{"compound": "slab model of the monoclinic ZrO2 (011) surface (P21/c, free-standing, 6 cation layers)", "system": "bare", "method": "r2SCAN on r2SCAN+rVV10 geometries", "remark": "not checked against measurements", "surface formation energy (mean of both faces) [J/m^2]": 1.58, "excess energy over the monoclinic bulk crystal (space group P21/c) [meV per cation]": 625.0, "absolute difference in E_vac between the top and bottom surfaces [eV]": 0.00}